First-principles data

* As3P (space group Pmm2): r2SCAN absorption cross section per particle volume (C_abs/V) for a small sphere immersed in water, 400 to 700 nm 6.3 μm²/μm³, absorption cross section per particle volume (C_abs/V) for a small sphere immersed in water, 700 to 1350 nm 2.4 μm²/μm³
* tetragonal MgIr₄Zn₂Sn (space group No. 123): r2SCAN absorption cross section per particle volume (C_abs/V) for a small sphere immersed in water, 400 to 700 nm 17 μm²/μm³, absorption cross section per particle volume (C_abs/V) for a small sphere immersed in water, 700 to 1350 nm 8.5 μm²/μm³
* rhombohedral Y₃MgIr₈ (space group No. 160): r2SCAN absorption cross section per particle volume (C_abs/V) for a small sphere immersed in water, 400 to 700 nm 12 μm²/μm³, absorption cross section per particle volume (C_abs/V) for a small sphere immersed in water, 700 to 1350 nm 3.0 μm²/μm³
* tetragonal Bi₂PtO₄ (space group No. 130): r2SCAN absorption cross section per particle volume (C_abs/V) for a small sphere immersed in water, 400 to 700 nm 4.8 μm²/μm³, absorption cross section per particle volume (C_abs/V) for a small sphere immersed in water, 700 to 1350 nm 4.7 μm²/μm³
* LaRuGeN (space group P4/nmm): r2SCAN absorption cross section per particle volume (C_abs/V) for a small sphere immersed in water, 400 to 700 nm 13 μm²/μm³, absorption cross section per particle volume (C_abs/V) for a small sphere immersed in water, 700 to 1350 nm 11 μm²/μm³
* La2ScTe2S2 (space group I4/mmm): r2SCAN+rVV10 absorption cross section per particle volume (C_abs/V) for a small sphere immersed in water, 400 to 700 nm 5.4 μm²/μm³, absorption cross section per particle volume (C_abs/V) for a small sphere immersed in water, 700 to 1350 nm 6.9 μm²/μm³
* rhombohedral HfTiC₂ (space group No. 166): r2SCAN absorption cross section per particle volume (C_abs/V) for a small sphere immersed in water, 400 to 700 nm 14 μm²/μm³, absorption cross section per particle volume (C_abs/V) for a small sphere immersed in water, 700 to 1350 nm 6.4 μm²/μm³
* orthorhombic SrYPdSe₃ (space group No. 63): r2SCAN absorption cross section per particle volume (C_abs/V) for a small sphere immersed in water, 400 to 700 nm 5.3 μm²/μm³, absorption cross section per particle volume (C_abs/V) for a small sphere immersed in water, 700 to 1350 nm 8.9 μm²/μm³
* trigonal Ti₄CAs₂P (space group No. 164): r2SCAN absorption cross section per particle volume (C_abs/V) for a small sphere immersed in water, 400 to 700 nm 14 μm²/μm³, absorption cross section per particle volume (C_abs/V) for a small sphere immersed in water, 700 to 1350 nm 5.0 μm²/μm³
* Th2U2N7 (space group Fd-3m): r2SCAN absorption cross section per particle volume (C_abs/V) for a small sphere immersed in water, 400 to 700 nm 6.7 μm²/μm³, absorption cross section per particle volume (C_abs/V) for a small sphere immersed in water, 700 to 1350 nm 5.5 μm²/μm³
* rhombohedral BaEuPBr (space group No. 160): r2SCAN+rVV10 absorption cross section per particle volume (C_abs/V) for a small sphere immersed in water, 400 to 700 nm 8.3 μm²/μm³, absorption cross section per particle volume (C_abs/V) for a small sphere immersed in water, 700 to 1350 nm 2.8 μm²/μm³
* tetragonal HfRh₂Al₅ (space group No. 139): r2SCAN absorption cross section per particle volume (C_abs/V) for a small sphere immersed in water, 400 to 700 nm 13 μm²/μm³, absorption cross section per particle volume (C_abs/V) for a small sphere immersed in water, 700 to 1350 nm 4.7 μm²/μm³
* tetragonal Ca₂Rh₄SnSb₃ (space group No. 115): r2SCAN absorption cross section per particle volume (C_abs/V) for a small sphere immersed in water, 400 to 700 nm 27 μm²/μm³, absorption cross section per particle volume (C_abs/V) for a small sphere immersed in water, 700 to 1350 nm 6.1 μm²/μm³
* rhombohedral Zn₇In₆ (space group No. 166): r2SCAN absorption cross section per particle volume (C_abs/V) for a small sphere immersed in water, 400 to 700 nm 5.6 μm²/μm³, absorption cross section per particle volume (C_abs/V) for a small sphere immersed in water, 700 to 1350 nm 1.7 μm²/μm³
* hexagonal Li₂Pt (space group No. 191): r2SCAN absorption cross section per particle volume (C_abs/V) for a small sphere immersed in water, 400 to 700 nm 13 μm²/μm³, absorption cross section per particle volume (C_abs/V) for a small sphere immersed in water, 700 to 1350 nm 6.0 μm²/μm³
* trigonal dihafnium nitride (space group No. 164): r2SCAN absorption cross section per particle volume (C_abs/V) for a small sphere immersed in water, 400 to 700 nm 16 μm²/μm³, absorption cross section per particle volume (C_abs/V) for a small sphere immersed in water, 700 to 1350 nm 7.7 μm²/μm³
* NbNi15Si4 (space group P4/mmm): r2SCAN absorption cross section per particle volume (C_abs/V) for a small sphere immersed in water, 400 to 700 nm 14 μm²/μm³, absorption cross section per particle volume (C_abs/V) for a small sphere immersed in water, 700 to 1350 nm 2.5 μm²/μm³
* cubic Co₄InS₈ (space group No. 216): r2SCAN absorption cross section per particle volume (C_abs/V) for a small sphere immersed in water, 400 to 700 nm 14 μm²/μm³, absorption cross section per particle volume (C_abs/V) for a small sphere immersed in water, 700 to 1350 nm 3.5 μm²/μm³
* Y2ScMg (space group P4/mmm): r2SCAN absorption cross section per particle volume (C_abs/V) for a small sphere immersed in water, 400 to 700 nm 21 μm²/μm³, absorption cross section per particle volume (C_abs/V) for a small sphere immersed in water, 700 to 1350 nm 7.8 μm²/μm³
* rhombohedral Hf₂AuZn₁₆ (space group No. 160): r2SCAN absorption cross section per particle volume (C_abs/V) for a small sphere immersed in water, 400 to 700 nm 9.8 μm²/μm³, absorption cross section per particle volume (C_abs/V) for a small sphere immersed in water, 700 to 1350 nm 4.9 μm²/μm³
* rhombohedral Cu₂AuSn₄ (space group No. 166): r2SCAN absorption cross section per particle volume (C_abs/V) for a small sphere immersed in water, 400 to 700 nm 9.2 μm²/μm³, absorption cross section per particle volume (C_abs/V) for a small sphere immersed in water, 700 to 1350 nm 2.5 μm²/μm³
* Ta3Nb3Ir2 (space group R32): r2SCAN absorption cross section per particle volume (C_abs/V) for a small sphere immersed in water, 400 to 700 nm 9.2 μm²/μm³, absorption cross section per particle volume (C_abs/V) for a small sphere immersed in water, 700 to 1350 nm 3.1 μm²/μm³
* cubic MgWFe₄ (space group No. 216): r2SCAN absorption cross section per particle volume (C_abs/V) for a small sphere immersed in water, 400 to 700 nm 10 μm²/μm³, absorption cross section per particle volume (C_abs/V) for a small sphere immersed in water, 700 to 1350 nm 3.9 μm²/μm³
* tetragonal MnCo₂Ru (space group No. 123): r2SCAN absorption cross section per particle volume (C_abs/V) for a small sphere immersed in water, 400 to 700 nm 7.8 μm²/μm³, absorption cross section per particle volume (C_abs/V) for a small sphere immersed in water, 700 to 1350 nm 2.6 μm²/μm³
* tetragonal ScZrGa (space group No. 107): r2SCAN absorption cross section per particle volume (C_abs/V) for a small sphere immersed in water, 400 to 700 nm 14 μm²/μm³, absorption cross section per particle volume (C_abs/V) for a small sphere immersed in water, 700 to 1350 nm 4.9 μm²/μm³
* tetragonal VRh₄Pt₄ (space group No. 139): r2SCAN absorption cross section per particle volume (C_abs/V) for a small sphere immersed in water, 400 to 700 nm 7.1 μm²/μm³, absorption cross section per particle volume (C_abs/V) for a small sphere immersed in water, 700 to 1350 nm 1.7 μm²/μm³
* CuZn2Ga8 (space group C2/m): r2SCAN absorption cross section per particle volume (C_abs/V) for a small sphere immersed in water, 400 to 700 nm 6.2 μm²/μm³, absorption cross section per particle volume (C_abs/V) for a small sphere immersed in water, 700 to 1350 nm 2.1 μm²/μm³
* tetragonal ZrIr₄Sn₆ (space group No. 121): r2SCAN absorption cross section per particle volume (C_abs/V) for a small sphere immersed in water, 400 to 700 nm 9.3 μm²/μm³, absorption cross section per particle volume (C_abs/V) for a small sphere immersed in water, 700 to 1350 nm 6.2 μm²/μm³
* orthorhombic Y₅As₄Te (space group No. 71): r2SCAN+rVV10 absorption cross section per particle volume (C_abs/V) for a small sphere immersed in water, 400 to 700 nm 9.9 μm²/μm³, absorption cross section per particle volume (C_abs/V) for a small sphere immersed in water, 700 to 1350 nm 7.5 μm²/μm³
* orthorhombic CaLaPdSi₃ (space group No. 69): r2SCAN absorption cross section per particle volume (C_abs/V) for a small sphere immersed in water, 400 to 700 nm 13 μm²/μm³, absorption cross section per particle volume (C_abs/V) for a small sphere immersed in water, 700 to 1350 nm 5.6 μm²/μm³
* cubic MgPdPtIn (space group No. 216): r2SCAN absorption cross section per particle volume (C_abs/V) for a small sphere immersed in water, 400 to 700 nm 33 μm²/μm³, absorption cross section per particle volume (C_abs/V) for a small sphere immersed in water, 700 to 1350 nm 2.4 μm²/μm³
* PdAl4Si (space group R-3m): r2SCAN absorption cross section per particle volume (C_abs/V) for a small sphere immersed in water, 400 to 700 nm 12 μm²/μm³, absorption cross section per particle volume (C_abs/V) for a small sphere immersed in water, 700 to 1350 nm 5.0 μm²/μm³